formula	space group	theory	bulk modulus K [GPa]
RbBaPO4	Pnma	r²SCAN+rVV10	65